Simulation summary

## PtK2Te2 (011) surface (Immm, orthorhombic), K termination above Te
r2SCAN+rVV10 results
specific surface energy: 0.29 J m-2

## CoSrP (001) surface (P4/nmm, tetragonal), Sr termination above P
r2SCAN+rVV10 results
vertical relaxation of surface strontium (negative towards the centre of the slab): -0.02 Å